Calculated properties

VNIF3 (P-1) by rVV10 (remark: doubtful) => mh* (harmonic average over directions) 2.673 m_0
monoclinic La2Al2SeS3 (Pm) by vdW-DF-C09 (remark: doubtful) => mh* (harmonic average over directions) 0.951 m_0
monoclinic CdHg2S2Se (C2) by DFT (r2SCAN) => mh* (harmonic average over directions) 0.833 m_0
orthorhombic Bi2S2Se (Immm) by PBEsol+D3(BJ) (remark: doubtful) => mh* (harmonic average over directions) 0.345 m_0
orthorhombic calcium trisulfide (CaS3) (Aea2) by DFT (r2SCAN) => mh* (harmonic average over directions) 0.692 m_0, highest Gamma-point phonon wavenumber of the calculated cell 493.9 cm^-1
HfAuAl (F-43m) by DFT (r2SCAN) => mh* (harmonic average over directions) 0.940 m_0
tetragonal Cd2HgZnS4 (P-4m2) by AM05 => mh* (harmonic average over directions) 0.242 m_0
monoclinic HgPb2I2Cl2 (Cm) by SOGGA11 => mh* (harmonic average over directions) 0.530 m_0